Q: What does DFT-PBEsol give for rhombohedral La₂PuB₆C₃ [R-3m, rhombohedral] (remark: not the ground state)?
A: The formation energy is -0.41 eV per atom.

Task: estimate the DFT (LDA) result for the (110) surface of tetragonal Ni₅Ga₄Al [P4/mmm, tetragonal] (slab thickness = 8.2 Å).
Answer: work function 4.86 eV

Task: estimate the HISS result for the (100) surface of tetragonal ScHfSn [P4/nmm, tetragonal] (slab thickness = 10.5 Å).
Answer: density of states within about 0.2 eV of the Fermi level 0.829 states/eV per atom

Q: What does HSEsol give for Te substituting for S in a sheet of NbS2H (1 in 18)?
A: The theoretical widest gap near the Fermi level is 2.985 eV and the theoretical gap between filled and empty levels is 2.985 eV.